Simulation summary

| Formula | Symmetry | Functional | Result |
|---|---|---|---|
| MgFeCrO4 | P4_122 | r2SCAN+U | magnetic moment on the iron atom 3.79 μ_B; magnetic moment on the chromium atom -2.35 μ_B |
| HfGa7 | Fm-3m | r²SCAN | ε_1 at 633 nm -32; imaginary dielectric function ε_2(633 nm) 24 |
| YScCTe | P6_3mc | r²SCAN | calculated band gap E_g 0.00 eV |
| Ag6UF12 | R-3 | r²SCAN | average partial charge on silver by Bader partitioning 0.88 e; average partial charge on uranium by Bader partitioning 3.10 e; average partial charge on fluorine by Bader partitioning -0.70 e |
| MnInAlF6 | P312 | r2SCAN+U | spin splitting between the valence band edges 0.26 eV; CBM offset between the two spin channels 0.04 eV |
| TiCo6Ga | P4/mmm | r²SCAN | enthalpy of formation -0.10 eV atom⁻¹ |
| Ca2Zn2Ge | C2/m | r²SCAN | 46 component of the elastic stiffness tensor in Voigt notation 3.7 GPa |
| L12 Pd3Pt | - | r²SCAN | L* (CIELAB colour) 88; CIELAB a* (+ red, − green) 1; CIE 1976 b* coordinate 3; C* value in CIELAB color space 3 |
| NiPdPtGa | Pmmm | r²SCAN | 11 component of the elastic stiffness tensor in Voigt notation 252 GPa; 12 component of the elastic stiffness tensor in Voigt notation 165 GPa; 13 component of the elastic stiffness tensor in Voigt notation 175 GPa; 22 component of the elastic stiffness tensor in Voigt notation 284 GPa; 23 component of the elastic stiffness tensor in Voigt notation 153 GPa; 33 component of the elastic stiffness tensor in Voigt notation 285 GPa |
| LaHCl2 | P6_3/mmc | r2SCAN + spin-orbit coupling | spin splitting of the valence band 0.00 meV; VB spin-splitting coefficient α 0.00 eV Å; CB spin splitting 0.00 meV; spin-splitting parameter α of the conduction band 0.00 eV Å |
| SrPt2InSb | P2_1/m | r²SCAN | rigidity modulus 21.9 GPa; E-modulus 60.9 GPa; Poisson ratio 0.39; ρ_calc 10.2 g/cc; bulk modulus of elasticity 94.9 GPa; universal elastic anisotropy index 1.3 |
| CsCuSc2S4 | Cmcm | r2SCAN + spin-orbit coupling | spin splitting of the valence band 0.00 meV; VB spin-splitting coefficient α 0.00 eV Å; CB spin splitting 0.00 meV; spin-splitting parameter α of the conduction band 0.00 eV Å |
| Sc5Pt2As | I4/mcm | r²SCAN | product of resistivity and electron mean free path along the least favourable axis 39.8 ×10⁻¹⁶ Ω m² |
| C10H10FNO3S | P-1 | HSE06 | calculated band gap E_g 2.85 eV |
| Y6NiPt | Pmc21 | r²SCAN | enthalpy of formation -0.48 eV atom⁻¹ |
| K2VBr6 | C2/m | HSE06 | size of the largest magnetic moment inside any vanadium atomic sphere 1.04 μ_B |